First-principles data

optB86b-vdW on r2SCAN geometries run on Ti (P6_3/mmc, hexagonal), Cd_Ti (remark: not checked against measurements) finished: Cd defect formation energy (reference: elemental bulk Cd) = 0.17 eV
HISS run on m-ZrO2, C_i, total spin moment of 1 μB in the -3 charge state and 0 μB in the -4 charge state, with a metastable structure in the -4 charge state (remark: one charge is never the lowest (negative U); the same atoms are lower as another defect; the host also self-traps holes; such barriers missed their lab check, and real ones can be far lower) finished: ΔEb for h⁺ capture (Marcus), initial charge state -4 = 2.22 eV
r2SCAN molecular dynamics run on rearranged form of amorphous SiO2 with F, one impact of a neutral 50 eV Ar atom, incident along the normal, aimed at a point 0.1 Å from the highest Si atom, on a line that passes 0.89 Å from F 0.8 Å above the top and 0.10 Å from Si 0.4 Å below the top, slab at 0 K, depths below the host's highest atom, negative above it (remark: one trajectory, not a mean; a learned potential made the glass) finished: kinetic energy of the target slab 25.6 fs into the simulation = 24.08 eV, kinetic energy of the target slab 38.6 fs into the simulation = 29.62 eV, kinetic energy of the target slab 51.2 fs into the simulation = 25.76 eV, kinetic energy of the target slab 62.7 fs into the simulation = 24.39 eV, kinetic energy of the target slab 74.7 fs into the simulation = 23.24 eV, kinetic energy of the target slab 115.9 fs into the simulation = 16.53 eV
harmonic transition-state theory on optB88-vdW//rev-vdW-DF2 run on reaction CH* → C* + H* on Co/Si-terminated CoSi(100) precovered with 15.4 Si per nm², A = 1.17 nm² (remark: the same calculation in rev-vdW-DF2 missed its lab check on clean surfaces' barriers) finished: lg(k_fwd/s⁻¹) at 200 °C = -8.1, lg(k_fwd/s⁻¹) at 300 °C = -4.3, lg(k_fwd/s⁻¹) at 400 °C = -1.7
HSE06 run on In vacancy near the interface of Al2O3 on an In-terminated InP(001) surface, 3.5 Å from interface 1 toward the InP bulk, top cation-terminated (001) InP/Al2O3 boundary, bonds to 4 P (remark: one site in one model; the defect moves or rebonds away from this site; this method missed its lab check) finished: Fermi contact term of the P-31 hyperfine interaction on the highest-spin-density atom, charge state 0 = 268.3 MHz
r2SCAN+rVV10 run on intralayer H interstitial in free-standing monolayer GaS (remark: one charge is never the lowest in HSE06 (negative U); such values missed their lab check) finished: (+1/0) CTL above the VBM = 1.74 eV, (+1/0) CTL below the CBM = 1.07 eV, ε(+1/0) vs. vacuum = -4.76 eV, (0/−1) CTL above the VBM = 1.41 eV, (0/−1) CTL below the CBM = 1.39 eV, ε(0/-1) vs. vacuum = -5.08 eV
LAK on r2SCAN geometries run on rutile GeO2 (P42/mnm) with Sn on 2.08% of the Ge sites (7.5×10²⁰ cm⁻³), periodic array of neutral dopants, at the undoped r2SCAN lattice, no spin-orbit coupling (remark: the same calculation in HSE06 missed its lab check) finished: calculated doping-induced band gap change between the host-like band edges = 0.053 eV
r2SCAN run on amorphous In-Zn-O with In:Zn = 5:1, Zn atom (bonded to 4 O; 3.87 Å from the defect) at interstitial H (charge -1; as H on metal; nearest metals In at 1.9 Å, In at 2.0 Å, In at 2.8 Å, Zn at 3.0 Å and In at 3.2 Å) (remark: such values missed their lab check; a learned potential made the glass; usually not the lowest form at this charge; includes a lasting rearrangement of the glass) finished: ⁶⁷Zn NQCC (C_Q) = -25.3 MHz, η (EFG) = 0.89